Simulation summary

Q: What does HISS give for a S_Se^{0} center (site 5 of 5) in a sheet of Sn4TiS5Se5 (30-atom supercell)?
A: The E_vac − E_CBM is 5.5 eV.

Q: What does HSEsol give for Hg4BeTe5(010) surface in Cm, #8 (4.5 Å thick layer)?
A: The E_vac − E_CBM is 3.4 eV.

Task: estimate the HLE16 result for the (010) surface of RaMg2S3 in Immm (13.0 Å film).
Answer: E_vac − E_CBM 2.4 eV

Task: estimate the r2SCAN result for a two-dimensional (2D) nanosheet of TaNaOCl4.
Answer: E_vac − E_CBM 4.9 eV

Q: What does N12-SX give for SnMgCs2Te4(100) surface in I-42m, #121 (4.5 Å thick layer)?
A: The E_vac − E_CBM is 3.0 eV.

Task: estimate the r²SCAN+SOC result for AlGa2InS6(001) surface in C2/c, #15 (9.3 Å thick layer).
Answer: E_vac − E_CBM 4.8 eV

Task: estimate the v2-sregTM result for Bi2Hg(11-20) surface in P-3m1, #164 (9.0 Å thick layer).
Answer: E_vac − E_CBM 3.7 eV

Task: estimate the BLYP+D3 result for LaLi2NaP2(10-10) surface in P-3m1, #164 (11.1 Å thick layer).
Answer: E_vac − E_CBM 2.6 eV

Q: What does TASK give for a two-dimensional (2D) nanosheet of PtSnS2Se2 in Cm, #8 (thickness of 2 layers) (remark: doubtful)?
A: The E_vac − E_CBM is 4.3 eV.

Task: estimate the WC result for β-TaNO(100) surface (9.8 Å thick layer).
Answer: E_vac − E_CBM 5.0 eV

Task: estimate the HSE06 result for the (100) surface of Hg3Zn2Te5 in C2 (20.0 Å film).
Answer: E_vac − E_CBM 4.4 eV

Task: estimate the SOGGA result for a two-dimensional (2D) nanosheet of uranium difluoride dioxide in R-3m, #166 (thickness of 2 layers).
Answer: E_vac − E_CBM 6.3 eV